Calculated properties

Compound & Symmetry & Case & expt. & Functional & Calculated band gap [eV] \\
\hline
Sn$_2$PbGeSe$_2$Te$_2$ & #6 & - & - & HISS & 0.65 \\
K$_6$Zn$_3$O & #12 & with the lattice vectors of K$_6$Hg$_3$O & - & DFT-HSE06 & 0.00 \\
Hg$_2$SeTe & #122 & - & - & DFT-r2SCAN & 0.00 \\
Ca$_4$SbCl$_5$ & #71 & - & - & GW (G₀W₀@r²SCAN) & 3.05 \\
BaSi & #74 & with the lattice vectors of BaAl & - & DFT-PBEsol & 0.00 \\
chalcopyrite MgGeP$_2$ & - & - & MgGeP2 (sphalerite, F-43m): band gap 2.0 eV & WC & 1.34 \\
GeSi11C2 & R3m & -0.8% uniaxial strain along [0001] & - & DFT-HSE06 & 0.00 \\
LaZn$_2$AlGe & #44 & - & - & DFT-HSE06 & 0.00 \\
Mo3Te5Se & R3 & - & - & DFT-HSE06 & 0.74 \\
Hf2TiN2 & R-3m & +3.38% shear strain between [0001] and [1-100] & - & DFT-r2SCAN & 0.00 \\
K2MnCl4Br2 & I4/mmm & +2.4% biaxial strain in the (001) plane, other dimensions held & - & DFT (LDA) & 0.73 \\
Al$_2$PAs & #156 & (0001)-plane biaxial strain: +2.4%, cell clamped out of plane & - & r²SCANh & 2.54 \\
LaCoSi & #109 & with the lattice vectors of LaPdSi & - & DFT-HSE06 & 0.00 \\
Ga$_3$B$_2$As$_5$ & #160 & - & - & r²SCAN+rVV10 & 0.29 \\
LuCoBN & P4/nmm & - & - & vdW-DF-cx & 0.00 \\
ScNiCuZn & #216 & - & - & HISS & 0.00 \\
LaSeCl & #62 & - & - & SCAN & 1.74 \\
HfTi$_2$NbN$_4$ & #25 & with the lattice vectors of HfZr$_2$NbN$_4$ & - & HSE12+SOC & 0.00 \\
Cu2Ge & Fm-3m & - & - & MS0 & 0.00 \\
La2CuAgGe2 & P-6m2 & - & - & DFT-PBEsol & 0.00 \\
WH & P63/mmc & -4.5% biaxial strain in the (0001) plane, other dimensions held & - & DFT-PBEsol & 0.00 \\
MgZn4Se5 & I-4 & - & - & r²SCAN0 & 3.64 \\
CsLiS & #194 & - & - & DFT-r2SCAN & 2.74 \\
CdZn$_3$S$_2$Se$_2$ & #38 & - & - & MGGAC & 2.32 \\